First-principles data

At the hybrid DFT (HSE06) level, Al2 Ge2 Mg1 Sr1 (space group P-3m1, trigonal) (remark: doubtful: it includes the strain energy of another functional's geometry) shows an E_f of -0.29 eV atom⁻¹.
According to DFT (LDA), Ag2 Al1 B1 S4 (space group I-4, tetragonal) (remark: doubtful: it includes the strain energy of another functional's geometry) has an E_f of -0.58 eV atom⁻¹.
At the SevenNet-l3i5 (machine-learned potential) level, N5 Ta4 W1 (space group P-6m2, hexagonal) shows an E_f of -0.94 eV atom⁻¹.
According to TPSS, Ge1 Li2 S1 Se2 (space group Imm2, orthorhombic) (remark: doubtful: it includes the strain energy of another functional's geometry) has an E_f of -0.82 eV atom⁻¹.
At the DFT (LDA) level, LiSrAs (space group P4/nmm) shows an E_f of -1.10 eV atom⁻¹.
According to DFT-PBEsol, NaCl-type strontia has an E_f of -2.83 eV atom⁻¹. Experiment gives it a formation enthalpy of -141.1 kcal/mol (298 K).
According to DFT-PBEsol, Cu1 Sn1 Sr1 Zn2 (space group Imm2, orthorhombic) has an E_f of -0.27 eV atom⁻¹.
According to SCAN, Al4 Y1 Zn1 (space group P-3m1, trigonal) has an E_f of -0.18 eV atom⁻¹.
At the TPSS level, Cs2SnCl2I2 (space group I4/mmm) (remark: doubtful: it includes the strain energy of another functional's geometry) shows an E_f of -1.47 eV atom⁻¹.
At the hybrid DFT (HSE06) level, Nb1 Ta5 (space group Cmmm, orthorhombic) shows an E_f of -0.01 eV atom⁻¹.
According to DFT-PBEsol, Fe1 La1 Mn1 Si2 (space group I-4m2, tetragonal) has an E_f of -0.60 eV atom⁻¹.
At the BEEF-vdW level, B1 Cu6 Mg2 (space group Fm-3m, cubic) shows an E_f of 0.02 eV atom⁻¹.
According to hybrid DFT (HSE06), Ti1 V2 (space group Cmmm, orthorhombic) has an E_f of 0.06 eV atom⁻¹.
At the MACE-MPA-0 (machine-learned potential) level, Au2 Ba5 O8 (space group I4/mmm, tetragonal) shows an E_f of -2.01 eV atom⁻¹.
At the hybrid DFT (HSE06) level, O4 Si1 Sn1 (space group Cmmm, orthorhombic) (remark: doubtful: it includes the strain energy of another functional's geometry) shows an E_f of -2.08 eV atom⁻¹.
At the vdW-DF3-opt1 level, Bi1 Cs1 F6 Hg1 (space group P3, trigonal) shows an E_f of -2.28 eV atom⁻¹.